[DFT-PBE] NaPb3(111) surface [No. 221], thickness t = 16.8 Å: calculated band gap = 0.0 eV; vs measured: bulk NaPb3 (cubic, Pm-3m): band gap = 0 eV (a metal, no gap)
[DFT-r2SCAN] HfSnSi2O8 [No. 119], In replacing Si (site 1 of 2), doped with 25% indium: calculated maximum gap around the Fermi energy = 3.095 eV, calculated energy gap between occupied and unoccupied states = 0.000 eV
[DFT-r2SCAN] Mg2CdZn3O6 [No. 146], neutral vacant Zn site, periodic cell with 24 atoms: cell spin magnetic moment = 2 Bohr magnetons, highest spin moment of any atom = 0.373 Bohr magnetons
[DFT-PBE] FeCo2Si [Fm-3m], (110) surface, 3.9 Å film (remark: doubtful: it includes the strain energy of another functional's geometry): specific surface energy = 1.9 J m-2
[r2SCAN+D3(BJ)] rock-salt SrS [Fm-3m]: harmonic mean of the directional hole effective masses = 0.552 m₀
[DFT-PBEsol] trigonal tellurium(0001) surface, thickness t = 11.9 Å: specific surface energy = 0.3 J m-2
[DFT-r2SCAN] InCl [Cmcm], (100) surface, 4.3 Å film: CBM depth below vacuum = 2.9 eV
[DFT-PBEsol] Li3Co2VO6 [C2/m], neutral Li vacancy (site 2 of 2), 24-atom cell, from the pure elements: formation energy = 2.0 eV
[DFT-HSE06] ScGe2SbSe5 [No. 156], two-dimensional structure, 1 layer thick (remark: doubtful): CBM depth below vacuum = 5.4 eV
[PBE+U] LiMnNbO4 [P4322], neutral Li vacancy, 28-atom cell: cell spin magnetic moment = 19 Bohr magnetons, highest spin moment of any atom = 4.546 Bohr magnetons
[DFT-r2SCAN] Cs2PtC2(11-20) surface [No. 164], thickness t = 5.8 Å: specific surface energy = 0.2 J m-2
[DFT-PBE] Ag2ReTcO8 [No. 82]: average electron effective mass = 1.22 m₀
[DFT-PBEsol] corundum-type In2O3 [R-3c], (0001) surface, 9.8 Å film (remark: doubtful: it includes the strain energy of another functional's geometry): specific surface energy = 1.1 J m-2
[PET-MAD-S 1.6 (machine-learned potential)] WC-type niobium nitride(11-20) surface, thickness t = 8.9 Å: specific surface energy = 3.3 J m-2
[DFT-PBEsol] tetragonal tungsten disilicide(001) surface [No. 139], thickness t = 3.9 Å: density of states within about 0.2 eV of the Fermi energy = 1.152 states/eV per atom
[revPBE] CsRb3O4 [No. 5] (remark: doubtful: it includes the strain energy of another functional's geometry): formation enthalpy = -0.8 eV per atom